Computed values

Within DFT (r2SCAN), rhombohedral Mo9Rb2S11 in R-3c, rhombohedral is found to have a resistivity–mean free path product along the worst axis of 60.2 ×10⁻¹⁶ Ω m².

Within r²SCAN+rVV10, monoclinic C12H9Cl2CuN3S in Cc, monoclinic is found to have a mean Cu Bader volume of 12.1 Å³, a mean C Bader volume of 10.0 Å³, a mean N Bader volume of 12.6 Å³, a mean H Bader volume of 5.8 Å³, a mean S Bader volume of 19.9 Å³ and a mean Cl Bader volume of 31.1 Å³.

Within DFT (r2SCAN), tetragonal Ni4Nb5As4 in I4/m, tetragonal is found to have an absorption cross section per unit volume of a small sphere in water from 400 to 700 nm of 12 μm²/μm³ and an absorption cross section per unit volume of a small sphere in water from 700 to 1350 nm of 4.3 μm²/μm³.

Within DFT (r2SCAN), Na2Cr2HfS6 in C2/m is found to have a net spin moment of 0.00 μB/atom.

Pt2Ge in Pnma was studied in DFT (r2SCAN), where its shortest Pt–Ge distance equals 2.44 angstrom.

tetragonal CmSF in P4/nmm, tetragonal was studied in DFT (r2SCAN), where its mh* (ab plane) equals 0.51 m_e and its mh* along c equals 13 m_e.

Within r²SCAN+rVV10 shifted to the HSE06 gap, monoclinic PmRb3Sb2Te6 in C2/m, monoclinic is found to have a n(589 nm, E ⊥ ab) of 3.43, a na(589 nm) of 5.66 and a refractive index for 589 nm light polarised parallel to the b-axis of 5.70.

Within hybrid DFT (HSE06), Rb3Sr2BiO6 in C2/m is found to have a calculated Eg of 3.01 eV.

Within r²SCAN+rVV10, orthorhombic Bi3RhSr in Pmn2_1, orthorhombic is found to have an absorptive part of the interband relative permittivity at 3 eV of 15 and an absorptive part of the interband relative permittivity at 5 eV of 7.0.

Within DFT (r2SCAN), YAsO in Imm2 is found to have an absorptive part of the interband relative permittivity at 3 eV of 5.9 and an absorptive part of the interband relative permittivity at 5 eV of 5.1.

orthorhombic NH4CH2O2N in Ibam, orthorhombic was studied in hybrid DFT (HSE06), where its calculated smallest valence-to-conduction band separation at the same k-point equals 7.02 eV and its calculated Eg (with SOC) equals 6.94 eV.

Within r²SCAN+U, monoclinic UCs4Cl7 in C2/m, monoclinic is found to have a CBM effective mass of 2.10 m_e.

Within DFT (r2SCAN), orthorhombic Cr2Bi6O15 in Ccc2, orthorhombic is found to have a CBM effective mass of 4.90 m_e.

Within DFT (r2SCAN), V12CoSi3 in Pmmm is found to have a V 3d contribution to N(EF) in states per eV per V atom of 1.02, a Co 3d contribution to N(EF) in states per eV per Co atom of 0.54 and a Si 3p contribution to N(EF) in states per eV per Si atom of 0.15.

Mn2Sn(PO4)3 in R-3c was studied in r²SCAN+U, where its net spin moment equals 0.50 μB/atom.

cubic SnRhFe2 in F-43m, cubic was studied in DFT (r2SCAN), where its density of states at the Fermi level with spin-orbit coupling equals 0.57 per eV per atom.

BaIn2As2 in P2/m was studied in r²SCAN+rVV10, where its mean Ba Bader volume equals 28.0 Å³, its mean In Bader volume equals 26.2 Å³ and its mean As Bader volume equals 33.7 Å³.

hexagonal Nb4TaS8 in P6_3/mmc, hexagonal was studied in DFT (r2SCAN), where its net spin moment equals 0.08 μB/atom.

orthorhombic Ga4RhY in Pmma, orthorhombic was studied in DFT (r2SCAN), where its absorption cross section per unit volume of a small sphere in water from 400 to 700 nm equals 10 μm²/μm³ and its absorption cross section per unit volume of a small sphere in water from 700 to 1350 nm equals 2.8 μm²/μm³.

K2Ni3S4 in Fddd was studied in DFT (r2SCAN), where its G-modulus equals 12.9 GPa, its Young's modulus of elasticity equals 34.0 GPa, its ν equals 0.32, its crystal density equals 3.38 g/cm³, its modulus of hydrostatic compression equals 26.1 GPa and its universal anisotropic index equals 1.3.

Within DFT (r2SCAN), monoclinic GaKP2O7 in P2_1/c, monoclinic is found to have a pressure derivative of the band gap of 66.0 meV/GPa, a calculated ∂Eg/∂(ln V) of -4.28 eV and a modulus of hydrostatic compression of 64.9 GPa.

rhombohedral AcCaPTe in R3m, rhombohedral was studied in r²SCAN + SOC, where its SOC-induced split-off energy of the valence band equals 0.46 eV, its spin splitting of the valence band equals 0.00 meV, its spin-orbit-induced spin splitting in the conduction band equals 6 meV and its spin-splitting coefficient αCB equals 0.28 eV Å.

Within DFT (r2SCAN), cubic GaPtNiMn in F-43m, cubic (remark: elastically unstable) is found to have an elastic constant C11 of 91.7 GPa, an elastic constant C12 of 217 GPa and an elastic constant C44 of 89.6 GPa.

Within DFT (r2SCAN), monoclinic TaCaNa5P4 in Cc, monoclinic is found to have a formation energy of -0.79 eV per atom.